Calculated properties

We ran PBEsol on ordered In₀.₂₅Ga₀.₂₅Al₀.₅P (#160) ((0001) biaxial strain, ε = -1%) and found that its lattice constant a is 3.893 Å, its unit-cell edge length c is 38.82 Å, its crystallographic density Dx is 3.543 g/cm3, its mean distance to the closest neighbouring atom is 2.375 Å, its shortest bond length from Al to its first coordination sphere is 2.350 Å and its maximum first-shell Al–neighbour separation r_max is 2.375 Å.
We ran PET-OMat-S (machine-learned potential) on the tungsten phosphide WP₂ (#12) ((100) biaxial strain, ε = +2%) and found that its strain energy Es is 12.38 meV/atom and its average in-plane stress (tensile positive) is 6.489 GPa.
When the manganese titanium hafnium oxide MnTi₂HfO₆ (#146) is calculated with r²SCAN, the max. atomic spin moment ms is 4.436 Bohr magnetons.
When alpha-Ti (#194) ((0001) in-plane biaxial strain of +1%, no out-of-plane cell relaxation) is calculated with PBE, the lowest ω_opt(Γ) (< 0 if imaginary) is 134.8 cm⁻¹.
We ran PBEsol on Ga₂Al₄As₃Sb₃ (#8) and found that its V/N is 25.8 Å³/atom.
We ran PBE on the Nb-V-Zn compound NbVZn₆ (#123) ((001) biaxial strain, ε = -1.5%) and found that its lattice constant a is 3.825 Å, its unit-cell edge length c is 7.846 Å, its crystallographic density Dx is 7.754 g/cm3, its mean distance to the closest neighbouring atom is 2.700 Å, its shortest bond length from V to its first coordination sphere is 2.698 Å and its maximum first-shell V–neighbour separation r_max is 2.705 Å.
We ran PBEsol on the Rh-Co compound RhCo (#166) and found that its D(E) averaged from about 0.4 eV below to about 0.4 eV above EF is 1.411 states/eV per atom and its max. atomic spin moment ms is 1.619 Bohr magnetons.
We ran LDA on P₂WO₈ (#58) and found that its calculated bandgap energy is 1.69 eV.